[RPBE//r2SCAN+rVV10] clean tungsten (110) surface, tetrakis(tert-butoxo)hafnium adsorbed, 1.48 nm² cell (remark: not checked against measurements): molecular adsorption energy (negative if bound) = 1.72 eV
[r2SCAN+rVV10] clean ruthenium (0001) surface, methoxo(methyl)bis(methylcyclopentadienyl)hafnium adsorbed on a full inhibitor layer of butylphosphonic acid (bound by BuPO3H2 → PC4H10O3* + ½ H2; 5.7 per nm²), less one molecule per cell,, 1.57 nm² cell (remark: not checked against measurements; includes a rearrangement of the surface; the reference layer relaxed to a lower form): molecular adsorption energy (negative if bound) = -0.75 eV
[HSE06-D3(BJ)//r2SCAN+rVV10] a-Al2O3 with an OH site density of 7.2 sites/nm², H2 adsorbed on a full inhibitor layer of HCOOH (bound by HCOOH + OH* → CHO2* + H2O; 4.5 per nm²), 1.11 nm² cell (remark: r2SCAN+rVV10 missed its lab check on layers' densities and losses; one patch of a glass that a learned potential made; the slab has a lower form): molecular adsorption energy (negative if bound) = -0.09 eV
[rev-vdW-DF2//r2SCAN+rVV10] clean copper (111) surface, H2O adsorbed on a full inhibitor layer of pivalic acid (bound by tBuCOOH → C5H9O2* + ½ H2; 3.4 per nm²), 1.48 nm² cell (remark: r2SCAN+rVV10 missed its lab check on layers' densities and losses): molecular adsorption energy (negative if bound) = -0.99 eV
[rev-vdW-DF2//r2SCAN+rVV10] a-SiO2 with an OH site density of 4.1 sites/nm², tetrakis(dimethylamido)hafnium adsorbed on a full inhibitor layer of CF3COOH (bound by CF3COOH + OH* → C2O2F3* + H2O; 3.4 per nm²), less one molecule per cell,, 1.45 nm² cell (remark: not checked against measurements; one patch of a glass that a learned potential made; the slab has a lower form): molecular adsorption energy (negative if bound) = -0.59 eV
[optB88-vdW//r2SCAN+rVV10] a-TiO2 with an OH site density of 4.1 sites/nm², tetrakis(dimethylamido)hafnium adsorbed on a full inhibitor layer of acetic acid (bound by AcOH + OH* → C2H3O2* + H2O; 4.1 per nm²), 1.46 nm² cell (remark: not checked against measurements; one patch of a glass that a learned potential made): molecular adsorption energy (negative if bound) = -1.20 eV
[HSE06-D3(BJ)//r2SCAN+rVV10] amorphous Si3N4 with 4.3 NH2 and 4.3 NH per nm², tricarbonyl(trimethylenemethane)ruthenium adsorbed on a full inhibitor layer of 2,2,6,6-tetramethyl-3,5-heptanedione (enol) (bound by Hthd + NH2* → C11H19O2* + NH3; 1.7 per nm²), less one molecule per cell,, 1.16 nm² cell (remark: not checked against measurements; one patch of a glass that a learned potential made; the reference layer relaxed to a lower form; the slab has a lower form): molecular adsorption energy (negative if bound) = -0.79 eV
[optB88-vdW//r2SCAN+rVV10] pristine (100) surface of TiN, (2,4-dimethylpentadienyl)(ethylcyclopentadienyl)ruthenium adsorbed on a full inhibitor layer of acetylacetone (enol) (bound by Hacac → C5H7O2* + ½ H2; 3.4 per nm²), less one molecule per cell,, 1.78 nm² cell (remark: not checked against measurements; its electronic state is in doubt): molecular adsorption energy (negative if bound) = -0.76 eV
[r2SCAN+rVV10] clean molybdenum (110) surface, MoO2Cl2 adsorbed on a full inhibitor layer of acetylacetone (enol) (bound by Hacac → C5H7O2* + ½ H2; 3.3 per nm²), less one molecule per cell,, 1.54 nm² cell (remark: not checked against measurements): molecular adsorption energy (negative if bound) = -3.30 eV
[HSE06-D3(BJ)//r2SCAN+rVV10] a-HfO2 with an OH site density of 6.7 sites/nm², H2 adsorbed on a full inhibitor layer of acetic acid (bound by AcOH + OH* → C2H3O2* + H2O; 6.7 per nm²), 1.19 nm² cell (remark: r2SCAN+rVV10 missed its lab check on layers' densities and losses; one patch of a glass that a learned potential made): molecular adsorption energy (negative if bound) = -0.11 eV
[r2SCAN+rVV10] clean platinum (111) surface, tetrakis(dimethylamido)hafnium adsorbed on a full inhibitor layer of trimethoxy(propyl)silane (bound by Si(nPr)(OMe)3 → SiC6H15O3* + ½ H2; 1.8 per nm²), less one molecule per cell,, 1.67 nm² cell (remark: not checked against measurements): molecular adsorption energy (negative if bound) = -3.52 eV
[r2SCAN+rVV10] hydroxylated w-ZnO(0001) with 5.6 bridging OH nm⁻², (dimethylamino)trimethylsilane adsorbed, 1.08 nm² cell (remark: not checked against measurements; includes a rearrangement of the surface; the polar slab has an unscreened field): molecular adsorption energy (negative if bound) = -1.01 eV
[HSE06-D3(BJ)//r2SCAN+rVV10] amorphous MoO3 surface bearing 4.1 OH groups per square nanometer, a model of the native oxide on Mo metal, HfCl4 adsorbed on a full inhibitor layer of acetylacetone (enol) (bound by Hacac + OH* → C5H7O2* + H2O; 4.1 per nm²), 1.46 nm² cell (remark: not checked against measurements; one patch of a glass that a learned potential made; the inhibitor has turned some surface atoms into loose molecules, and may etch): molecular adsorption energy (negative if bound) = -1.45 eV